Simulation summary

[DFT-HSE06] VZn3 in P63/mmc (remark: doubtful: it includes the strain energy of another functional's geometry): energy per atom referenced to the Pm-3m structure = -14.02 meV atom⁻¹